{"formula": "gas-phase dissociative ionization e⁻ + TeMe(OSiMe3) → TeMe + OSiMe3⁺ (rearranged) + 2 e⁻", "xc": "B2GP-PLYP-D3(BJ)//ωB97X-D3(BJ)", "remark": "not checked against measurements", "thermodynamic threshold (T = 0 K) [eV]": 8.73}
{"formula": "Si3H8* decomposition to SiH3SiHSiH3* + H* over Co/Si-terminated CoSi(100) with 13.7 atoms/nm² of predeposited silicon", "case": "slab cell with a surface area of 1.17 nm²", "xc": "RPBE//rev-vdW-DF2", "remark": "not checked against measurements", "reaction energy at infinite separation of the adsorbed species [eV]": -1.36}
{"formula": "alpha-Al2O3", "sg": "R-3c", "case": "Ca on Al's site next to Hf on Al's site, charge -1, spin 1/2, about C3 symmetry, nucleus: Al with 6 O at 1.84 to 2.01 Å, 3.52 Å from the atom with the most spin, mean of 3 alike", "xc": "DD-PBE0 on HSE06 geometries", "remark": "the isotropic part lacks core polarization", "isotropic ²⁷Al HFCC [MHz]": 2.92, "²⁷Al anisotropic hyperfine constant b (A∥ = a + 2b) [MHz]": 0.58}
{"formula": "zinc blende GaN co-doped with 6.25% Mg and 2.08% W on the cation sites", "case": "stress-free, Ga44Mg3WN48 SQS supercell, one configuration", "xc": "LDA", "remark": "not checked against measurements", "unit-cell parameter a [Å]": 4.476}
{"formula": "bare Co(0001)", "case": "Cl atom (bonded to 3 Co of the surface; one of 4 alike) of reacted GeCl4 (split into Ge (on Co) and 4 × Cl (on Co)), coverage 1.19 per nm²", "xc": "RPBE ΔSCF on r2SCAN+rVV10 geometries", "remark": "its lab check passed, but had no case like this; other products may be lower", "Cl 2p3/2 core-level binding energy relative to EF (calibrated against one experimental peak) [eV]": 198.64}
{"formula": "gas-phase abstraction Sc(Me-amd)Cp2 + OH → Sc(CH3NC(CH2)NCH3)Cp2 + H2O", "case": "Me-amd: N,N'-dimethylacetamidinate", "xc": "ωB97M-V//ωB97X-D3(BJ)", "Eckart tunneling coefficient of the highest-lying transition state at 100 °C": 1.3, "Eckart tunneling coefficient of the highest-lying transition state at 200 °C": 1.2, "Eckart tunneling coefficient of the highest-lying transition state at 300 °C": 1.1, "Eckart tunneling coefficient of the highest-lying transition state at 400 °C": 1.1}
{"formula": "orthorhombic dinickel silicide (Ni2Si)", "sg": "Pnma, no. 62", "case": "Zn(Si)", "xc": "optB86b-vdW on r2SCAN geometries", "remark": "not checked against measurements", "Zn impurity formation energy, referenced to bulk Zn and bulk Si [eV]": 0.76}
{"formula": "gaseous CoOCl2", "case": "name: dichlorooxocobalt", "xc": "G0W0@ωB97X-D3(BJ)//ωB97X-D3(BJ)", "remark": "not checked against measurements", "binding energy of occupied level 1, counted from the highest, with levels of like energy grouped [eV]": 11.6, "binding energy of occupied level 2, counted from the highest, with levels of like energy grouped [eV]": 11.7, "binding energy of occupied level 3, counted from the highest, with levels of like energy grouped [eV]": 12.0, "binding energy of occupied level 4, counted from the highest, with levels of like energy grouped [eV]": 12.0, "binding energy of occupied level 5, counted from the highest, with levels of like energy grouped [eV]": 12.3, "binding energy of occupied level 6, counted from the highest, with levels of like energy grouped [eV]": 12.3}